Formula  Space group  Case  Method  Remark  Result
gallium arsenide  F-43m, no. 216  relaxed [100] tensile loading at a fixed hydrostatic pressure of −2 GPa, stress and strain measured from equilibrium at that pressure  r2SCAN  -  length of the most stretched Ga–As bond at 12.5% tensile strain 2.548 Å; length of the most stretched Ga–As bond at 15% tensile strain 2.567 Å; length of the most stretched Ga–As bond at 17.5% tensile strain 2.587 Å; length of the most stretched Ga–As bond at 20% tensile strain 2.608 Å; length of the most stretched Ga–As bond at 22.5% tensile strain 2.629 Å; length of the most stretched Ga–As bond at 25% tensile strain 2.651 Å
the 180° domain wall on (010) in polar orthorhombic (Pca21) Hf0.889La0.056Ta0.056O2  -  with the tetragonal pattern kept and the polar layers in register, one random arrangement of 216 sites  PBEsol on r²SCAN+rVV10 geometries  not checked against measurements  mean barrier for the wall to move one step, held flat (with oxygen staying in its cation tetrahedron) 82 mJ/m²
acetylacetone (enol) adsorbed on bare C54-TiSi2(001)  -  associative (non-dissociative) adsorption at 0.64 nm⁻²  optB88-vdW  the thin slab distorts; the surface is metastable, as it has a lower form  shortest bond length between an O atom of the adsorbate and an Ti atom of the surface 1.88 Å
dissociative attachment of a free electron to LaI2(OH) (gas phase, products LaI(OH)⁻ and I)  -  -  r²SCAN-D4//ωB97X-D3(BJ)  not checked against measurements  thermochemical reaction threshold ΔE(0 K) 3.15 eV
formation of MoO2(HCl)NCl* from MoO2(NH)Cl2* on the Mo/N-terminated (001) surface of β-Mo2N  -  -  harmonic transition-state theory on r²SCAN+rVV10//rev-vdW-DF2  the same calculation in rev-vdW-DF2 missed its lab check on barriers; no saddle was found on the path  log10(kf/s⁻¹) at 200 °C 0.5; log10(kf/s⁻¹) at 300 °C 2.8; log10(kf/s⁻¹) at 400 °C 4.5
the reaction SiHCH3* → CH3* + SiH* on Si-terminated TaSi2(10-12)  -  -  harmonic transition-state theory on optB88-vdW//rev-vdW-DF2  the same calculation in rev-vdW-DF2 missed its lab check on barriers; the surface itself rearranges  log10(kf/s⁻¹) at 200 °C -2.0; log10(kf/s⁻¹) at 300 °C 0.5; log10(kf/s⁻¹) at 400 °C 2.2
gallium nitride  -  vacancy-Fe pair (V_Ga–Fe_Ga), charge -2, spin 3, about C1 symmetry, nucleus: Ga with 4 N at 1.86 to 1.98 Å, 3.13 Å from the atom with the most spin, mean of 2 alike  HSE06  the isotropic part lacks core polarization  smallest-magnitude principal value of the ⁶⁹Ga hyperfine tensor 11.3 MHz; intermediate-magnitude principal value of the ⁶⁹Ga hyperfine tensor 11.7 MHz; largest-magnitude principal value of the ⁶⁹Ga hyperfine tensor 15.8 MHz
α-cristobalite SiO2(101) with 4.9 single silanols per nm²  -  reaction O-SiHCl2* + NH3 → O-SiHCl(NH2)* + HCl (co-reactant's ligand exchange; following O-H* + SiHCl3 → O-SiHCl2* + HCl; the grafted Si is bonded to one O of the surface), 1.63 nm² cell  transition-state theory on r²SCAN+rVV10  this method missed its lab check on barriers; the products lie above the transition state  log10 of the number of barrier crossings per second per free site from the gas at 1 Torr, 100 °C 2.9; log10 of the number of barrier crossings per second per free site from the gas at 1 Torr, 200 °C 2.4; log10 of the number of barrier crossings per second per free site from the gas at 1 Torr, 300 °C 2.2; log10 of the number of barrier crossings per second per free site from the gas at 1 Torr, 400 °C 2.0; lg(k/s⁻¹), adsorbed state → TS, at 100 °C 5.7; lg(k/s⁻¹), adsorbed state → TS, at 200 °C 7.1